ZrTe2S (space group P21/m) by LDA (remark: doubtful: it includes the strain energy of another functional's geometry) → ΔHf -0.92 eV/atom
YGa3O6 (space group R3) by BLYP (remark: doubtful: it includes the strain energy of another functional's geometry) → ΔHf -2.16 eV/atom
TiIr4Al3 (space group I4/mmm) by r2SCAN → ΔHf -1.04 eV/atom
Ta2Pd3Ag (space group P4mm) by rev-vdW-DF2 (remark: doubtful: it includes the strain energy of another functional's geometry) → ΔHf -0.24 eV/atom
Zn3Hg2Te5 (space group R3m) by PBEsol → ΔHf -0.28 eV/atom
AgAuSn (space group I4mm) by PBEsol → ΔHf -0.09 eV/atom
HfCu4Al (space group F-43m) by LDA → ΔHf -0.20 eV/atom
La2Ni2Zn (space group Immm) by r2SCAN → ΔHf -0.32 eV/atom
TiSSe (space group P-3m1) by optB88-vdW (remark: doubtful: it includes the strain energy of another functional's geometry) → ΔHf -1.35 eV/atom
MnRh2Ga (space group Fm-3m) by PBEsol → ΔHf -0.49 eV/atom
BaSrI2Cl2 (space group R3m) by PBEsol → ΔHf -2.20 eV/atom
MgPb2SnTe4 (space group C2/m) by AM05 (remark: doubtful: it includes the strain energy of another functional's geometry) → ΔHf -0.44 eV/atom
HfPt2B2 (space group I4/mmm) by HSE06 → ΔHf -0.67 eV/atom
Zr3As4 (space group I-43d) by r2SCAN → ΔHf -1.08 eV/atom
MoRh (space group P4/mmm) by r2SCAN → ΔHf -0.18 eV/atom
SrPdP (space group P-6m2) by r2SCAN → ΔHf -1.13 eV/atom
Y2ZnC (space group P63/mmc) by HSE06 (remark: doubtful: it relaxed to a cell whose proportions differ from the given one's by over 8%) → ΔHf -0.28 eV/atom
ScTiAg2 (space group Pmma) by PBEsol → ΔHf -0.08 eV/atom
Sn3PtS4Se2Te2 (space group P1) by BEEF-vdW (remark: doubtful: it relaxed to a cell whose proportions differ from the given one's by over 8%) → ΔHf -0.32 eV/atom
Cs2AgCl7 (space group I4/mmm) by BEEF-vdW → ΔHf -1.11 eV/atom
La4Ga2Si3Ge3 (space group C2) by PET-OMAD-S (machine-learned potential) → ΔHf -0.68 eV/atom
Pd5InGe (space group P4/mmm) by LDA (remark: doubtful: it includes the strain energy of another functional's geometry) → ΔHf -0.46 eV/atom
Ti3Mo2Ge3C8 (space group P3m1) by PBEsol → ΔHf 0.30 eV/atom
Cu2HgIn2Se5 (space group Cm) by GAM → ΔHf -0.26 eV/atom